Task: estimate the r2SCAN+rVV10 result for the reaction Si-O + NH3 → Si-NH2 + H-O of one molecule with one Si-O bond in vitreous SiO2 (in the activated complex for reaction at Si in 4-fold O coordination, cleaving a typical 1.61 Å bond to O that links 2 Si at an angle of 158°) (remark: a learned potential made the glass).
Answer: wavenumber of the imaginary mode with the remaining glass immobilised 511 cm^-1, Si(attacked)–O(leaving) distance 2.43 Å, separation between the Si under attack and the incoming molecule's N 1.82 Å, d(N_molecule–H_transferred) 1.16 Å and distance of the transferred hydrogen atom from the leaving oxygen atom 1.33 Å

Task: estimate the LAK on r2SCAN geometries result for an In atom (neighbours O at 2.07, 2.09, 2.18, 2.23 and 2.59 Å; H at 1.83 Å; nearest metal Ga at 3.11 Å; 1.83 Å from the defect) at interstitial H (charge -1; as H on metal; nearest metals In at 1.8 Å, Zn at 2.0 Å, In at 2.2 Å, In at 2.7 Å and Zn at 2.8 Å) in amorphous-phase InGaZnO4 (remark: such values missed their lab check, which had only other elements; a learned potential made the glass; usually not the lowest form at this charge; the sign means little, as η is near 1).
Answer: quadrupole coupling constant C_Q of ¹¹⁵In 282 MHz and quadrupole asymmetry parameter η 0.91